DFT results

Compound & Space group & Case & Method & Remark & Formation energy [eV per atom] & experimental value \\
\hline
Li6In5Al & P3m1 & - & PET-MAD-S 1.6 (machine-learned potential) & - & -0.33 & - \\
Pb2BiTaO6 & Fm-3m & - & LDA & - & -1.89 & - \\
MgGe2ZrO5 & P3m1 & - & r²SCAN+rVV10 & - & -2.06 & - \\
WMoS4 & P-6m2 & - & r²SCAN+rVV10 & - & -1.03 & - \\
SnGe & P63/mmc & - & rev-vdW-DF2 & doubtful: it includes the strain energy of another functional's geometry & 0.14 & - \\
VTaO5 & Cm & - & LDA & doubtful: it includes the strain energy of another functional's geometry & -2.88 & - \\
Ga6BAs3Sb4 & R3m & - & PBE & - & -0.09 & - \\
SrBaHf2O6 & P4/mmm & - & PBEsol & doubtful & -3.46 & - \\
B7P3Sb4 & R3m & - & PET-MAD-S 1.6+D3(BJ) (machine-learned potential) & - & 0.10 & - \\
NaCoCrF6 & P42nm & - & PBE+U & - & -2.83 & - \\
low quartz (silica) & - & - & PBE & - & -2.71 & formation enthalpy = -910.94 kJ/mol, or -3.1471 eV/atom (alpha quartz) \\
ZrMoN2 & Pnnm & - & PBE & - & -0.90 & - \\
FeTbB2C2 & I4/mmm & - & PBE & - & -0.12 & - \\
Al4AsPN2 & P-42m & - & PBEsol & - & -0.68 & - \\
InAl2Sb3 & Cm & Cm order with 44% unlike pairs & rSCAN & doubtful: it includes the strain energy of another functional's geometry & -0.24 & - \\
Pb2HfSnO6 & Pmm2 & - & MACE-MPA-0 (machine-learned potential) & - & -2.13 & - \\